DFT results

- Ag1 In5 S4 Se4 (space group P-42m): HSE06 + spin-orbit coupling carrier concentration n = p in the undoped material at 900 K 4e+16 cm^-3
- Ca1 Cd2 P2 (space group P-3m1): r2SCAN + spin-orbit coupling carrier concentration n = p in the undoped material at 900 K 1.4e+16 cm^-3
- Lu1 S2 Tl1 (space group R-3m): HSE06 + spin-orbit coupling carrier concentration n = p in the undoped material at 900 K 3.5e+15 cm^-3
- kesterite AgCuZnSnSe4: HSE06 + spin-orbit coupling carrier concentration n = p in the undoped material at 600 K 9.6e+15 cm^-3, carrier concentration n = p in the undoped material at 900 K 2.4e+17 cm^-3